Compound & Space group & Theory & Result \\
\hline
VRhPtZn & P4mm & DFT-r2SCAN & interband ε$_{2}$ at 3 eV 19; interband ε$_{2}$ at 5 eV 7.8 \\
CoTiSe$_{4}$ & P2/m & r2SCAN+rVV10 & interband ε$_{2}$ at 0.5 eV 15; interband ε$_{2}$ at 0.75 eV 13; interband ε$_{2}$ at 1 eV 12; interband ε$_{2}$ at 1.25 eV 15; interband ε$_{2}$ at 1.5 eV 16; interband ε$_{2}$ at 2 eV 12 \\